## Co (cobalt) (space group P6_3/mmc), decohesion at a (0001) layer of interstitial hydrogen atoms, H coverage 9.56 atoms nm⁻² or 1 per 2 primitive 1×1 cells, no net cell charge, cleavage through a 1.98 Å interlayer gap
PBEsol results
change in the relaxed work of separation per H atom (its segregation energy from the crystal to the new surface, negative if it embrittles): -0.59 eV
relative change in the relaxed work of separation (from the pure crystal's): -17.9 %

## HfO2 (hafnium oxide), primary knock-on oxygen atom, monoclinic baddeleyite structure, axes a < b < c, β = 99°, bonded to 3 Hf, 192-atom cell at 0 K, kicked about 3° off the line of one of its bonds, away from that neighbour, 33° from pointing at a bonded neighbour, 112° from the c axis, on a line that passes 1.0 Å from the O atom 2.3 Å ahead
r2SCAN molecular dynamics results
remark: this method missed its lab check in oxides
threshold displacement energy (for any lasting damage): 28.4 eV
threshold displacement energy (for a Frenkel pair, not necessarily of the struck atom): 28.4 eV

## amorphous Ga-Zn oxide (Ga:Zn = 2:1), Ga atom (bonded to 4 O; 3.72 Å from the defect) at an O vacancy (charge 0; the missing O was bonded to 1 Ga and 2 Zn; nearest metals Zn at 1.3 Å, Ga at 1.8 Å, Zn at 2.8 Å, Ga at 3.0 Å and Zn at 3.1 Å)
r2SCAN results
remark: such values missed their lab check; a learned potential made the glass; includes a lasting rearrangement of the glass
quadrupole coupling C_Q of ⁷¹Ga: 21.2 MHz
field-gradient asymmetry η: 0.30

## gas-phase dissociative ionization e⁻ + SiMe(OSiH3) → SiMe + SiH3O⁺ (rearranged) + 2 e⁻
ωB97M-V//ωB97X-D3(BJ) results
remark: not checked against measurements
thermochemical threshold energy at 0 K: 11.56 eV

## non-crystalline Si3N4, one He atom, bottleneck of one cell, ring = 4 Si + 4 N, d(bottleneck center–nearest atom) = 1.39 Å in the unperturbed host, guest–host d_min = 2.04 Å for He···N
r2SCAN on r2SCAN+rVV10 geometries results
remark: not checked against measurements; a learned potential made the glass
barrier to permeation (highest point of the easiest path through the glass, relative to the free gas): 2.25 eV
barrier to diffusion (highest point of the easiest path through the glass, relative to the lowest site): 2.08 eV

## W-doped m-Hf0.5Zr0.5O2 (space group P21/c), 12.5% W and 6.25% charge-compensating vacancies on the cation sites, zero stress, one Zr14Hf12W4O64 special quasirandom structure (SQS)
r2SCAN+rVV10 results
remark: not checked against measurements
Hill bulk modulus: 157 GPa
Hill shear modulus: 79 GPa

## gaseous GeCl3Br, name: bromotrichlorogermane
ωB97M-V//ωB97X-D3(BJ) results
Cl 3p share of the extra electron's orbital in the relaxed anion: 31 %
Ge 4s share of the extra electron's orbital in the relaxed anion: 30 %
Br 4p share of the extra electron's orbital in the relaxed anion: 26 %
Ge 4p share of the extra electron's orbital in the relaxed anion: 9 %
root-mean-square radius of the extra electron's orbital in the relaxed anion: 2.4 Å

## the reaction SiH3OC(CH3)(CHC(CH3)(O))* → acac* + SiH3* on Co/Si-terminated CoSi2(110), acac: acetylacetonate
RPBE//rev-vdW-DF2 results
remark: not checked against measurements; a lower, chelated state may have been missed
reaction energy (each species adsorbed separately): -0.73 eV